Computed values

Task: estimate the HSE06 result for B on the P site in B3 AlP (remark: a charge may not be stable).
Answer: (+/0) CTL above the VBM 0.11 eV and (+/0) CTL below the CBM 2.18 eV

Q: What does HISS give for Ag on Sn's site in rutile SnO2 (P42/mnm) (net spin 2 μB at charge -1 and 1 μB at charge -2) (remark: this method missed its lab check)?
A: The (-/2-) CTL above the VBM is 3.12 eV and the (-/2-) CTL below the CBM is 0.93 eV.

Q: What does HSE06 give for Ti on the Zn site in sphalerite ZnSe (minimum-energy configuration at every charge state) (remark: not checked against measurements)?
A: The (2+/+) CTL above the VBM is 0.32 eV, the d(ET − EV)/dp, +2/+1 level is -32 meV/GPa and the pressure coefficient of the (+2/+1) transition level relative to the conduction band, as depth below the CBM is 104 meV/GPa.

Q: What does DD-r2SCAN give for Au on the Si site in 3C-SiC (net magnetization 2 μB (q = -1), 1 μB (q = -2)) (remark: the spin is unsure)?
A: The (-/2-) CTL above the VBM is 2.34 eV and the (-/2-) CTL below the CBM is 0.26 eV.

Q: What does HSE06 give for the Zr-S pair (Zr_Si–S_O) in alpha-quartz SiO₂ (total magnetization (μB): 0 for q = +2, 1 for q = +1, metastable minimum for q = +1) (remark: it has rearranged away from the named sites)?
A: The (2+/+) CTL above the VBM is 1.55 eV and the (2+/+) CTL below the CBM is 6.27 eV.

Q: What does HISS give for the N self-interstitial in wurtzite AlN (net magnetization 0 μB (q = +3), 1 μB (q = +2)) (remark: this method missed its lab check)?
A: The (3+/2+) CTL above the VBM is 0.44 eV and the (3+/2+) CTL below the CBM is 6.18 eV.

Task: estimate the r2SCAN with HSE06 band edges result for Ir on the Ga site in Ga₇AlAs₈ (F4̄3m) (ordered alloy, Wyckoff position 4a, coordinated by 4 As at an average distance of 2.46 Å) (remark: spin-orbit coupling matters here, and is left out; less sure for a partly filled d or f shell; a charge may not be stable).
Answer: (2+/+) CTL above the VBM 0.15 eV and (2+/+) CTL below the CBM 1.33 eV

Q: What does r2SCAN give for the Mg-C pair (Mg_Al–C_O) in corundum (Al₂O₃) (minimum-energy configuration at every charge state) (remark: its two charges lie on unlike sites or axes; not checked against measurements)?
A: The (+/0) CTL above the VBM is 2.33 eV, the d(ET − EV)/dp, +1/0 level is 5 meV/GPa and the pressure coefficient of the (+1/0) transition level relative to the conduction band, as depth below the CBM is 44 meV/GPa.

Task: estimate the DD-r2SCAN result for the O-Si pair (Oᵢ–Si_Y) in bixbyite Y₂O₃ (minimum-energy configuration at every charge state) (remark: the pair may not be bound; not checked against measurements).
Answer: (-/3-) CTL above the VBM 6.10 eV, d(ET − EV)/dp, -1/-3 level 20 meV/GPa and pressure coefficient of the (-1/-3) transition level relative to the conduction band, as depth below the CBM 9 meV/GPa

Task: estimate the DD-RSH-CAM result for Ba on the Al site in Al₂SbAs (P4̄m2) (alloy with ordered site occupancies) (remark: spin-orbit coupling matters here, and is left out; this method missed its lab check).
Answer: (+/0) CTL above the VBM 0.20 eV, (+/0) CTL below the CBM 1.22 eV, (0/-) CTL above the VBM 0.62 eV and (0/-) CTL below the CBM 0.80 eV

Task: estimate the r2SCAN with HSE06 band edges result for Ag on the Zr site in tetragonal ZrO₂ (remark: less sure for a partly filled d or f shell; the host's gap may be too narrow).
Answer: (+/-) CTL above the VBM 1.63 eV and (+/-) CTL below the CBM 4.08 eV

Task: estimate the dielectric-dependent range-separated hybrid r2SCAN result for an adatom of Ni on free-standing monolayer MoS2 (2H) under 4% biaxial tension (remark: such values missed their lab check).
Answer: (+/0) CTL above the VBM 0.30 eV, (+/0) CTL below the CBM 1.46 eV and vacuum-aligned ε(+1/0) -6.06 eV

Q: What does DD-r2SCAN give for the P-P pair (P_Ge–P_Ge) in diamond-cubic Ge (net magnetization 1 μB (q = +1), 0 μB (q = 0)) (remark: the pair isn't bound at some charges)?
A: The (+/0) CTL above the VBM is 0.34 eV and the (+/0) CTL below the CBM is 0.37 eV.

Task: estimate the DD-RSH-CAM result for S on the O site in α-Ga₂O₃ (remark: an unsure finite-size correction; the host's gap may be too wide).
Answer: (6+/4+) CTL above the VBM 2.33 eV and (6+/4+) CTL below the CBM 3.56 eV

Q: What does HSE06 give for the vacancy-Te pair (V_P–Te_P) in cubic GaP (minimum-energy configuration at every charge state) (remark: not checked against measurements)?
A: The (2+/0) CTL above the VBM is 0.83 eV, the d(ET − EV)/dp, +2/0 level is -53 meV/GPa and the pressure coefficient of the (+2/0) transition level relative to the conduction band, as depth below the CBM is 33 meV/GPa.

Task: estimate the HSEsol result for the vacancy-F pair (V_Be–F_O) in wurtzite BeO (minimum-energy configuration at every charge state) (remark: the spin is unsure; not checked against measurements).
Answer: (+/0) CTL above the VBM 1.14 eV, d(ET − EV)/dp, +1/0 level 1 meV/GPa and pressure coefficient of the (+1/0) transition level relative to the conduction band, as depth below the CBM 48 meV/GPa

Task: estimate the HSE06 result for interstitial Ag in cubic Sc2O3 (Ia-3) (remark: a lower state may be missing; the guest may have taken a host atom's site; less sure for a partly filled d or f shell; the host's gap may be too narrow; this method missed its lab check).
Answer: (+/-) CTL above the VBM 4.67 eV and (+/-) CTL below the CBM 1.04 eV

Q: What does dielectric-dependent range-separated hybrid r2SCAN give for CH occupying one Se site in an unsupported 1T-phase SnSe₂ monolayer (remark: such values missed their lab check)?
A: The (+/-) CTL above the VBM is 1.15 eV, the (+/-) CTL below the CBM is 1.21 eV and the vacuum-aligned ε(+1/-1) is -5.89 eV.

Task: estimate the DD-r2SCAN result for vanadium on the Hf site in zircon-type HfSiO₄ (minimum-energy configuration at every charge state) (remark: not checked against measurements).
Answer: (0/-) CTL above the VBM 2.93 eV, d(ET − EV)/dp, 0/-1 level 35 meV/GPa and pressure coefficient of the (0/-1) transition level relative to the conduction band, as depth below the CBM -11 meV/GPa

Task: estimate the DD-r2SCAN result for the In-Au pair (In_Si–Au_Si) in diamond cubic Si (Fd3̄m) (minimum-energy configuration at every charge state) (remark: the spin is unsure).
Answer: (+/0) CTL above the VBM 0.21 eV, d(ET − EV)/dp, +1/0 level 2 meV/GPa and pressure coefficient of the (+1/0) transition level relative to the conduction band, as depth below the CBM -19 meV/GPa

Task: estimate the r2SCAN result for Co on the Ti site in anatase (TiO₂) (total magnetization (μB): 3 for q = 0, 4 for q = -1, metastable minimum for q = 0) (remark: the same atoms are lower as another defect; the host itself traps this carrier about as well; this method missed its lab check).
Answer: (0/-) CTL above the VBM 0.87 eV and (0/-) CTL below the CBM 1.65 eV

Task: estimate the HSE06 result for Al on Hf's site next to Ta on Hf's site in monoclinic HfO2 (P21/c) (in its lowest form at each charge) (remark: the pair may not be bound; its two charges lie on unlike sites or axes; not checked against measurements).
Answer: (-/2-) CTL above the VBM 5.37 eV, d(ET − EV)/dp, -1/-2 level 21 meV/GPa and pressure coefficient of the (-1/-2) transition level relative to the conduction band, as depth below the CBM -20 meV/GPa

Task: estimate the DD-r2SCAN result for the vacancy-Sc pair (V_N–Sc_Ga) in wurtzite GaN (minimum-energy configuration at every charge state) (remark: not checked against measurements).
Answer: (+/0) CTL above the VBM 2.86 eV, d(ET − EV)/dp, +1/0 level -4 meV/GPa and pressure coefficient of the (+1/0) transition level relative to the conduction band, as depth below the CBM 41 meV/GPa

Task: estimate the DD-RSH-CAM + a hydrogenic model with r2SCAN's band mass result for interstitial Li in InAl3P4 (P-43m) (an ordered alloy) (remark: a lower state may be missing; this method missed its lab check).
Answer: (+/0) CTL above the VBM 2.47 eV and (+/0) CTL below the CBM 0.08 eV

Q: What does HSE06 give for an adatom of Al on free-standing monolayer GeSe (puckered) (remark: the same atoms are lower as another defect; such values missed their lab check)?
A: The (+/0) CTL above the VBM is 1.09 eV, the (+/0) CTL below the CBM is 0.81 eV, the vacuum-aligned ε(+1/0) is -4.02 eV, the (0/-) CTL above the VBM is 1.19 eV, the (0/-) CTL below the CBM is 0.71 eV and the vacuum-aligned ε(0/-1) is -3.92 eV.

Q: What does HSE06 give for Sc on Ge's site in alpha-quartz GeO2 (P3121) (remark: less sure for a partly filled d or f shell; the host's gap may be too narrow; not checked against measurements)?
A: The (+/-) CTL above the VBM is 1.68 eV and the (+/-) CTL below the CBM is 3.90 eV.

Task: estimate the r2SCAN+rVV10 result for Si_ad on free-standing ML WSi₂N₄ (remark: such values missed their lab check).
Answer: (+/0) CTL above the VBM 0.11 eV, (+/0) CTL below the CBM 2.14 eV, vacuum-aligned ε(+1/0) -5.11 eV, (0/-) CTL above the VBM 1.86 eV, (0/-) CTL below the CBM 0.38 eV and vacuum-aligned ε(0/-1) -3.36 eV

Task: estimate the r2SCAN result for an extra Ge atom in amorphous SiO₂ with one OH group per six Si (mean of per-cell minimum-energy sites) (remark: not checked against measurements; the glass is a bond-switching model).
Answer: (2+/0) CTL above the VBM 2.17 eV

Task: estimate the HISS result for antisite N on the B sublattice in BN (F4̄3m) (net magnetization 1 μB (q = +1), 0 μB (q = 0)) (remark: this method missed its lab check).
Answer: (+/0) CTL above the VBM 3.16 eV and (+/0) CTL below the CBM 3.50 eV

Task: estimate the r2SCAN+rVV10 on r2SCAN geometries result for a single interstitial Zn atom in a-GeO₂ (mean of per-cell minimum-energy sites) (remark: not checked against measurements; a learned potential made the glass).
Answer: (2+/0) CTL above the VBM 2.20 eV

Q: What does HSE06 + a hydrogenic model with r2SCAN's band mass give for Ca on the Sb site in tellurantimony (Sb₂Te₃) (remark: an unsure finite-size correction; spin-orbit coupling matters here, and is left out; this method missed its lab check)?
A: The (0/-) CTL above the VBM is 0.00 eV and the (0/-) CTL below the CBM is 0.47 eV.

Task: estimate the DD-r2SCAN result for Cr on the Ga site in zinc blende GaAs (minimum-energy configuration at every charge state).
Answer: (+/0) CTL above the VBM 0.22 eV, d(ET − EV)/dp, +1/0 level 0 meV/GPa and pressure coefficient of the (+1/0) transition level relative to the conduction band, as depth below the CBM 114 meV/GPa
In experiments on GaAs (F-43m), the defect level above the valence band is 0.5 eV (for Cr, hole trap, donor-like, Cr3+/Cr4+ level of isolated Cr on Ga site, approximate, photocapacitance and DLTS).